[HSE06 (partly with r²SCAN force constants) + T-matrix and Boltzmann transport] cubic diamond (C), substitutional Zn dopant (ZnC), -2 charge state, 1 × 10²⁰ defects per cm³, excluding phonon scattering by free carriers (remark: the same calculation in r2SCAN missed its lab check on dopants that give free carriers; from a small supercell, whose images affect the defect strongly): reduction of the lattice thermal conductivity at 300 K = 76 %, added thermal resistivity at 300 K = 1.2 m K/kW
[r²SCAN + T-matrix and Boltzmann transport] GaAs, Cu at an interstitial site (Cu(i)), +1 charge state, 1 × 10²⁰ defects per cm³, excluding phonon scattering by free carriers (remark: this method missed its lab check on dopants that give free carriers; the defect's scattering is probably a little low; rough, as an atom is too loosely held to be harmonic): reduction of the lattice thermal conductivity at 300 K = 36 %, added thermal resistivity at 300 K = 13 m K/kW
[PBEsol (partly with r²SCAN force constants) + T-matrix and Boltzmann transport] InP, N atom occupying a P lattice site (NP), neutral defects at 1e20 cm⁻³ (remark: the same calculation in r2SCAN missed its lab check): reduction of the lattice thermal conductivity at 300 K = 35 %, added thermal resistivity at 300 K = 10 m K/kW
[HSE06 (partly with r²SCAN force constants) + T-matrix and Boltzmann transport] Si, substitutional In dopant (InSi), -1 charge state, 1 × 10²⁰ defects per cm³, excluding phonon scattering by free carriers (remark: the same calculation in r2SCAN missed its lab check on dopants that give free carriers): reduction of the lattice thermal conductivity at 300 K = 56 %, added thermal resistivity at 300 K = 7.4 m K/kW